Formula & Space group & System & Functional & Remark & Result \\
\hline
V₂FeGaN & P4/mmm, no. 123 & - & DFT-r2SCAN & doubtful: the cell is unstable against strain in DFT & C$_{11}$ 298.5 GPa; C$_{12}$ 207.6 GPa; C$_{13}$ 100.9 GPa; C$_{33}$ 339.3 GPa; C$_{44}$ 98.22 GPa \\
SrAg2Te2 & P-3m1 & - & rev-vdW-DF2 & doubtful: the cell is unstable against strain in DFT & C$_{11}$ 58.23 GPa; C$_{12}$ 40.83 GPa; C$_{13}$ 33.05 GPa; C$_{33}$ 60.36 GPa; C$_{44}$ -22.82 GPa \\
FeHf$_5$Zn$_4$ & P4/mmm & - & SevenNet-l3i5 (machine-learned potential) & doubtful: it relaxed to a cell whose proportions differ from the given one's by over 8% & C$_{11}$ 174.8 GPa; C$_{12}$ 112.8 GPa; C$_{13}$ 121.3 GPa; C$_{33}$ 144.2 GPa; C$_{44}$ -8.61 GPa \\
BeHg$_4$Se$_2$Te$_3$ & R3m & - & MACE-MPA-0 (machine-learned potential) & - & C$_{11}$ 36.62 GPa; C$_{12}$ 53.27 GPa; C$_{13}$ 25.56 GPa; C$_{33}$ 83.72 GPa; C$_{44}$ 13.37 GPa \\
N$_4$Rb$_2$TiW & I$\bar{4}$ & - & DFT-r2SCAN & doubtful: the cell is unstable against strain in DFT & C$_{11}$ 119.7 GPa; C$_{12}$ 20.10 GPa; C$_{13}$ 42.45 GPa; C$_{33}$ 85.38 GPa; C$_{44}$ -9.01 GPa \\
InSe$_2$ & P$\bar{3}$m1 & - & MACE-MPA-0 (machine-learned potential) & - & C$_{11}$ 63.10 GPa; C$_{12}$ 26.07 GPa; C$_{13}$ 8.25 GPa; C$_{33}$ 21.83 GPa; C$_{44}$ -8.84 GPa \\
Zn3CrO6 & R3 & - & MACE-MPA-0 (machine-learned potential) & - & C$_{11}$ 194.1 GPa; C$_{12}$ 123.4 GPa; C$_{13}$ 85.40 GPa; C$_{33}$ 193.8 GPa; C$_{44}$ 15.51 GPa \\
CaLa$_2$O$_4$ & Fd$\bar{3}$m & on the lattice of CaY2O4 & MACE-MPA-0+D3(BJ) (machine-learned potential) & - & C$_{11}$ 158.3 GPa; C$_{12}$ 159.8 GPa; C$_{44}$ 16.46 GPa \\
indium & Im$\bar{3}$m & - & PET-OMat-S (machine-learned potential) & - & C$_{11}$ 43.31 GPa; C$_{12}$ 35.21 GPa; C$_{44}$ -0.10 GPa \\
AlBNa$_2$Se$_4$ & I$\bar{4}$ & - & SevenNet-l3i5 (machine-learned potential) & - & C$_{11}$ 68.92 GPa; C$_{12}$ 26.69 GPa; C$_{13}$ 30.46 GPa; C$_{33}$ 33.56 GPa; C$_{44}$ 18.24 GPa \\
Bi$_2$OSr$_5$Te & P4/mmm & on the lattice of Sr5Bi2OSe & SevenNet-0 (machine-learned potential) & - & C$_{11}$ 73.65 GPa; C$_{12}$ 31.84 GPa; C$_{13}$ 22.67 GPa; C$_{33}$ 63.36 GPa; C$_{44}$ -1.55 GPa \\
CoMn$_2$Si & F$\bar{4}$3m & - & DFT-r2SCAN & doubtful: the cell is unstable against strain in DFT & C$_{11}$ 67.55 GPa; C$_{12}$ 124.3 GPa; C$_{44}$ 49.24 GPa \\